First-principles data

Within RPBE//r2SCAN+rVV10, the reaction Zn* + 2 HCl(g) + DME(g) → Zn vacancy holding 2 H + ZnCl2(DME)(g) (DME = 1,2-dimethoxyethane) at a top Zn atom (originally bonded to 3 O) on clean (101̄0) facet of wurtzite-structure ZnO (1.34 nm² surface cell) (remark: not checked against measurements) is found to have a ΔE_rxn per atom removed (overall reaction) of -2.01 eV.
Within ωB97M-V//ωB97X-D3(BJ), gaseous TaCl3(NH2) (name: amidotrichlorotantalum) (remark: spin-contaminated) is found to have a Ta 5d contribution to the orbital occupied by the extra electron at the optimized anion geometry of 72 %, a Ta 6s contribution to the orbital occupied by the extra electron at the optimized anion geometry of 24 % and an rms radius of the added electron's orbital at the anion equilibrium geometry of 1.6 Å.